DFT results

1. a free-standing (001) film of 6 cation layers cut from tetragonal (P42/nmc) Hf0.5Zr0.5O2, indexed on a 3.6 × 3.6 × 5.2 Å cell, Hf and Zr in alternate planes, at -1.5% biaxial strain, bare: one-shot HSE06 on r²SCAN+rVV10 orbitals and geometries (remark: not checked against measurements) surface energy per unit area (mean of both faces, relative to the equally strained crystal) 1.27 J m-2, E − E_bulk(monoclinic P21/c, unstrained) 478.8 meV per cation, energy of the equally strained parent crystal relative to the unstrained bulk monoclinic (P21/c) phase 151.0 meV per cation
2. antipolar Pbca HfO2 (100) slab in vacuum (3 cation layers), bare slab, Miller indices for a 10.0 × 5.2 × 5.0 Å cell: r²SCAN+rVV10 (remark: not checked against measurements; it may have no barrier to the lower form; only metastable) surface energy per unit area (mean of both faces) 2.69 J m-2, E − E(bulk monoclinic P21/c) 1497.0 meV per cation, ΔE above the lowest-energy configuration found for the same film 443 meV per cation, abs. face-to-face vacuum-level offset 0.25 eV
3. a free-standing (100) film of 6 cation layers cut from non-polar orthorhombic (Pbcn) ZrO2, indexed on a 5.0 × 5.6 × 5.2 Å cell, with 2 H2O taken up on each face per 29 Å² cell: PBEsol on r²SCAN+rVV10 geometries (remark: the same calculation in r2SCAN+rVV10 missed its lab check; the Pbcn crystal isn't quite a minimum) surface energy per unit area (mean of both faces, relative to the crystal and free H2O at 0 K) -0.16 J m-2, mean H2O uptake energy per molecule, relative to the adsorbate-free film (negative if downhill) -1.884 eV